Crystal	Space group	Method	G-modulus [GPa]	Young's modulus [GPa]
tetragonal Cr2Re2Mn	I4/mmm	DFT (PBE)	90	241